DFT results

compound, space group, case, method, remark, result
zinc blende ZnO with Hf on 4.17% of the cation sites and compensating vacancies on 4.17% of the cation sites, -, "stress-free, one quasi-random Zn44Hf2O48 cell", HSE06 on r2SCAN+rVV10 geometries, this method missed its lab check, calculated band gap (counting any defect levels) 2.15 eV
a-GaZnO (Ga:Zn = 1:5), -, "O atom (neighbours Ga at 1.81 Å (which has 4 O), Ga at 1.86 Å (3 O), Zn at 1.98 Å (4 O); 3.56 Å from the defect) at an O vacancy holding one H (charge 0; as H on metal; the missing O was bonded to 1 Ga and 3 Zn; nearest metals Zn at 1.6 Å, Ga at 1.9 Å, Zn at 2.3 Å, Zn at 2.3 Å and Ga at 3.2 Å)", LAK on r2SCAN geometries, not checked against measurements; a learned potential made the glass; it may ionize in a larger cell; this form is never the stable one in HSE06, isotropic ¹⁷O hyperfine coupling -66.3 MHz; principal ¹⁷O hyperfine value (smallest in size) -56.3 MHz; principal ¹⁷O hyperfine value (middle in size) -56.9 MHz; principal ¹⁷O hyperfine value (largest in size) -85.7 MHz
diamond cubic Si, Fd-3m, "Al on Si's site next to interstitial Fe, net spin 4 μB at charge +1 and 3 μB at charge 0", hybrid DFT (HSE06), such energies were too low in their lab check, vertical emission energy if radiative (electron capture at charge +1) 0.86 eV; vertical photoionization energy (electron release from charge 0) 1.06 eV; vertical emission energy if radiative (hole capture at charge 0) 0.08 eV; vertical photoionization energy (hole release from charge +1) 0.28 eV
amorphous In-Ga-Zn oxide (In:Ga:Zn = 2:1:2), -, "O atom (bonded to 1 In, 1 Ga and 1 Zn; 2.98 Å from the defect) at interstitial H (charge -1; as a hydroxyl; nearest metals In at 2.6 Å, In at 2.7 Å, Ga at 2.7 Å, In at 2.8 Å and In at 3.0 Å)", DFT (r2SCAN), "not checked against measurements; a learned potential made the glass; it may ionize in a larger cell; metals trap two of the electrons, and in HSE06 such forms are almost never as stable as charge +1; includes a lasting rearrangement of the glass; without the cell's charged background, about 0.2 eV higher per unit of positive charge; with the core hole its sign may differ", initial-state O 1s binding-energy shift (relative to its element's mean in the defect-free film) 0.14 eV; initial-state O 1s binding-energy shift (relative to the same atom without the defect) -0.05 eV
diamond (C), -, "Zr at a substitutional site (Zr(C)), charge -1, spin 1/2, about D2d symmetry, nucleus: C with 3 C at 1.48 to 1.49 Å and 1 Zr at 1.93 Å, 1.93 Å from the atom with the most spin, mean of 4 alike", hybrid DFT (HSE06), -, isotropic ¹³C hyperfine coupling a -9.41 MHz; axial ¹³C hyperfine coupling b (A∥ = a + 2b) -0.55 MHz; net spin on the atom (in its Voronoi cell) 0.026 electrons; net s spin on the atom (in its PAW sphere) -0.001 electrons; net p spin on the atom (in its PAW sphere) -0.009 electrons
hydroxylated α-Al2O3(0001) with a bridging OH density of 15.3 nm⁻², -, "band of the antisymmetric deformation of CH3 bonded to Al (10 modes per cell) at the reacting site after the step O-SiMe3* + Al2Me6 → O-Al2Me5* + SiMe4 (earlier: SiMe3(NMe2) binds at O-H and loses NMe2 as HNMe2), lateral cell size 1.4 nm²", rev-vdW-DF2, not checked against measurements; the product may have lower forms, "infrared intensity (per cell, field normal to the surface) 6.9 km/mol"
Si3N4/Si(111) interface, -, N atom (bonded to 1 H at 1.04 Å and 3 Si at 1.79 to 1.90 Å; 5.2 Å from the defect's centre; 1.6 Å into the amorphous Si3N4 from the interface) at an N vacancy (charge +1; 1.2 Å into the amorphous Si3N4 from the interface) in a stack, HSE06 ΔSCF, atoms' shifts narrowly missed their lab check; one small model of the interface; atoms move off their sites, core-level N 1s binding-energy shift (relative to the mean line inside the amorphous Si3N4 without the defect) 2.18 eV
nitrogen on the oxygen site near the interface of a-Al2O3 on a-InGaZn4O7, -, "2.3 Å from interface 1 in a-Al2O3, coordinated by 4 Al", hybrid DFT (HSE06), one site in one model; a metastable level; includes a wider rearrangement of the stack; not converged with the cell's size; this method missed its lab check, transition level above valence band of amorphous InGaZn4O7 (+4/+3) 1.87 eV; transition level below conduction band of amorphous InGaZn4O7 (+4/+3) 0.61 eV; transition level above valence band of amorphous Al2O3 (+4/+3) 1.85 eV; transition level below conduction band of amorphous Al2O3 (+4/+3) 3.59 eV
a-Al2O3 on a-InGa3Zn2O8, -, Al atom (bonded to 4 O at 1.73 to 1.86 Å; 1.9 Å from the defect's centre; 0.2 Å into the amorphous InGa3Zn2O8 from the interface) at N on O's site with added H (charge +4; spin moment 2 μB; 0.4 Å into the amorphous InGa3Zn2O8 from the interface) in a stack, r2SCAN ΔSCF on HSE06 geometries, atoms' shifts narrowly missed their lab check; one small model of the interface; the mean of any spin-split line; includes a wider rearrangement of the stack; an unsure alignment; the frozen core made Al's shifts 12% off in test molecules, core-level Al 2p binding-energy shift (relative to the same atom without the defect) 0.22 eV
amorphous SiO2 surface with OH at an areal density of 4.1 nm⁻², -, "surface O atom (bonded to Si, and to Mo of the adsorbate; level with the adsorbate-free surface's top heavy atom) beside the adsorbed product of the step O-H* + O-MoCl4* → (O)2MoCl3* + HCl (earlier: MoCl5 binds at O-H and loses Cl as HCl), coverage 0.69 × 10¹⁴ cm⁻²", r2SCAN on r2SCAN+rVV10 geometries, "one small patch, and a learned potential made the glass; the surface is metastable, as it has a lower form; the product may have lower forms", "Bader charge of O (ground state) -1.19 e; Bader charge of O (with the core hole, counting its charge) -0.75 e"
β-Si3N4(0001) with surface densities of 6.0 nm⁻² for NH2 and 6.0 nm⁻² for NH, -, "band of the C-H stretch of CH2 bonded to C and N (mixed with the symmetric C-H stretch of CH3 bonded to N; the lower in wavenumber of 2 such; 2 modes per cell) at the reacting site before the step N-Hf(NH2)(NEtMe)2* + NH3 → N-Hf(NH2)2(NEtMe)* + HNEtMe (earlier: Hf(NEtMe)4 binds at N-H and loses NEtMe as HNEtMe, then NH3 replaces the grafted group's NEtMe with NH2, releasing HNEtMe), lateral cell size 1.5 nm²", rev-vdW-DF2, such values missed their lab check in r2SCAN+rVV10, harmonic wavenumber (intensity-weighted mean) 2823 cm-1
a-GaZnO (Ga:Zn = 1:2), -, "O atom (neighbours Ga at 1.83 Å (which has 4 O), Zn at 1.99 Å (4 O), Zn at 2.12 Å (4 O), Zn at 2.13 Å (5 O)), quenched structure 2, no defects, broadening of 1 eV, energy axis shifted so the ZnO peak matches experiment", r2SCAN with half a core hole, not checked against measurements; a learned potential made the glass, peak cross-section of the O K-edge absorption (1st of 3 peaks) 0.92 Mb; peak cross-section of the O K-edge absorption (2nd of 3 peaks) 1.22 Mb; peak cross-section of the O K-edge absorption (3rd of 3 peaks) 0.55 Mb
adatom of Cl on free-standing monolayer ZrNCl (β), -, -, rev-vdW-DF2, such values missed their lab check, transition level above valence band (0/-1) 1.61 eV; transition level below conduction band (0/-1) 0.30 eV; transition level relative to the vacuum level (0/-1) -5.26 eV
ZnO, P6_3mc, "interstitial Na at the core of the pure screw threading dislocation with b = [0001], b = [0001], line direction [0001], lowest-energy core found, one defect every 10.4 Å along the line", DFT (r2SCAN), "this method missed its lab check in Si; the core shifts or is rebuilt, so it depends on the defects' spacing", "binding energy to the dislocation (positive if they attract, Fermi level 0.1 eV above the valence band) 2.01 eV; binding energy to the dislocation (positive if they attract, Fermi level 1.17 eV above the valence band) 2.01 eV"
Cr adatom on free-standing monolayer black phosphorus, -, -, r2SCAN+rVV10, the same atoms are lower as another defect; not checked against measurements, binding energy of the free neutral atom to the sheet (positive if bound) 1.82 eV
β-Ga2O3, C2/m, "vacancy–N defect pair (Va(Ga)–N(O)), Ga site with 4 O neighbours at a mean 1.84 Å and O site with 3 Ga neighbours at a mean 1.87 Å, magnetic moment 0 μ_B at q = +2 and 1 μ_B at q = +1", HISS + one-dimensional multiphonon theory with HSE06 coupling, "one charge is never the lowest (negative U); the same atoms are lower as another defect; it has rearranged away from the named sites; the host also self-traps holes; the repulsion is overstated; depends on where the coupling is taken; such values missed their lab check badly, and real capture can be far faster", direct multiphonon capture cross-section at 300 K (hole capture at charge +1) 1.2e-23 cm²